Within PBE+D3(BJ), Zr2SSeTe2 [P3m1] (+6.75% shear strain between [11-20] and [1-100]) is found to have an average nearest-neighbor distance ⟨dNN⟩ of 2.689 Å, a shortest Te–X distance (X in the first shell) of 2.866 Å and a longest Te bond length in the first coordination shell of 2.954 Å. WNbS2Se2 [P3m1] was studied in WC, where its electronic density of states near the Fermi level (within about 0.2 eV) equals 0.467 states/eV per atom.